Computed values

According to r2SCAN+D3(BJ), a 2D form of MgMn2O8 (P-3m1) (thickness 1 layer) has a formation enthalpy of -1.46 eV atom⁻¹.